DFT results

Si₃₂P₄O₇₄ supercell representing PSG with Si/P = 8, one HCl molecule, at one cell's bottleneck, in a ring of 8 Si and 8 O atoms, centred 1.66 Å from the nearest atom of the undisturbed glass, closest contact H to O 1.91 Å, at the transition state by r2SCAN+rVV10 (remark: the glass is a bond-switching model; for the intact gas, which may also react with the glass) => Bader charge of the molecule 0.02 e, bond length in the molecule 1.305 Å, largest displacement of an atom of the glass 1.13 Å, strain energy of the glass 1.14 eV
amorphous SiOCN with 11% H (modelled as Si40O40N18C10H14), one NO molecule, at one cell's bottleneck, in a ring of 7 Si, 2 N and 5 O atoms, centred 1.8 Å from the nearest atom of the undisturbed glass, closest contact N to O 2.40 Å, at the transition state by r2SCAN+rVV10 (remark: the glass is a bond-switching model; the search can miss sites where the gas takes an electron or reacts) => Bader charge of the molecule -0.05 e, share of the free molecule's spin that stays on it 0.96, bond length in the molecule 1.166 Å, largest displacement of an atom of the glass 1.37 Å, strain energy of the glass 0.80 eV
densified amorphous SiO₂ network, one HF molecule, at one cell's bottleneck, in a ring of 10 Si and 10 O atoms, centred 1.9 Å from the nearest atom of the undisturbed glass, closest contact H to O 1.55 Å, at the transition state by r2SCAN+rVV10 (remark: the glass is a bond-switching model; a lower path may be missing) => Bader charge of the molecule -0.05 e, bond length in the molecule 0.963 Å, largest displacement of an atom of the glass 0.52 Å, strain energy of the glass 0.56 eV
hydrogenated amorphous silicon carbonitride (SiCN:H) with 21% H (modelled as Si46N32C26H28), one CH4 molecule, at one cell's bottleneck, in a ring of 10 Si, 4 C and 6 N atoms, centred 1.18 Å from the nearest atom of the undisturbed glass, closest contact H to H 1.65 Å, at the transition state by r2SCAN+rVV10 (remark: the glass is a bond-switching model; for the intact gas, which may also react with the glass) => Bader charge of the molecule -0.01 e, longest bond length in the molecule 1.088 Å, largest displacement of an atom of the glass 1.26 Å, strain energy of the glass 1.36 eV
hydrogen-free silicon oxycarbide glass with 9 atomic percent carbon (simulated as Si₄₂C₁₀O₆₄), one CO molecule, at one cell's bottleneck, in a ring of 10 Si, 1 C and 9 O atoms, centred 2.35 Å from the nearest atom of the undisturbed glass, closest contact C to O 2.55 Å, at the transition state by r2SCAN+rVV10 (remark: the glass is a bond-switching model; for the intact gas, which may also react with the glass) => Bader charge of the molecule -0.01 e, bond length in the molecule 1.140 Å, largest displacement of an atom of the glass 0.17 Å, strain energy of the glass 0.16 eV
organosilica glass (SiCOH) with equimolar CH3 and Si (model composition Si₂₂C₂₂O₃₃H₆₆), one triplet O2 molecule, at one cell's bottleneck, centred 1.5 Å from the nearest atom of the undisturbed glass, closest contact O to H 2.47 Å, at the transition state by r2SCAN+rVV10 (remark: the glass is a bond-switching model; the search can miss sites where the gas takes an electron or reacts; the gas only turns or shifts at the saddle; the top is approximate, as no saddle converged) => Bader charge of the molecule -0.03 e, share of the free molecule's spin that stays on it 0.99, bond length in the molecule 1.224 Å, largest displacement of an atom of the glass 1.58 Å, strain energy of the glass 0.21 eV
hydrogenated amorphous carbon (a-C:H, 36 at.% H, C₉₆H₅₄ cell), one H2 molecule, at one cell's lowest site, centred 2.58 Å from the nearest atom of the undisturbed glass, closest contact H to H 2.43 Å, at rest by r2SCAN+rVV10 (remark: the glass is a bond-switching model) => Bader charge of the molecule -0.01 e, bond length in the molecule 0.749 Å, largest displacement of an atom of the glass 0.01 Å, strain energy of the glass 0.00 eV
hydrogenated amorphous silicon carbonitride (SiCN:H) with 39% H (modelled as Si36N22C28H54), one CO2 molecule, at one cell's bottleneck, in a ring of 12 Si, 5 C and 7 N atoms, centred 1.79 Å from the nearest atom of the undisturbed glass, closest contact O to H 1.99 Å, at the transition state by r2SCAN+rVV10 (remark: the glass is a bond-switching model; for the intact gas, which may also react with the glass) => Bader charge of the molecule -0.05 e, longest bond length in the molecule 1.171 Å, largest displacement of an atom of the glass 1.10 Å, strain energy of the glass 0.70 eV